| Crystal | Space group | Case | Theory | Remark | (S²σ/τ)_max at room temperature [×10¹⁰ W/(m K² s)] | (S²σ/τ)_max at T = 600 K [×10¹⁰ W/(m K² s)] | (S²σ/τ)_max at T = 900 K [×10¹⁰ W/(m K² s)] |
|---|---|---|---|---|---|---|---|
| CaAgScF$_{6}$ | P4$_{2}$nm | mobile holes (h⁺) | HSE06 + spin-orbit coupling | The holes are so heavy that they may hop rather than move in bands, which the calculation assumes | 19 | 16 | 12 |
| Bi3AsS6 | P21/m | holes | r2SCAN + spin-orbit coupling | The undoped crystal's own electrons and holes change the coefficient by 10 μV/K or more up to 10¹⁸ per cm³ at 600 K and up to 10²⁰ at 900 K, and the second set's often at heavier doping and lower temperature too. Those values, of which some even have their sign reversed, hang on the gap, and on giving electrons and holes the same relaxation time. r2SCAN usually makes a gap too narrow. HSE06 gives these bands a gap of 0.95 eV | 10 | 15 | 20 |
| lanthanum orthovanadate | P4/nbm | conduction electrons | r2SCAN + spin-orbit coupling | - | 12 | 27 | 34 |
| Ag$_{2}$MgSiS$_{4}$ | I-42m | conduction electrons | r2SCAN + spin-orbit coupling | - | 2.1 | 5.6 | 10 |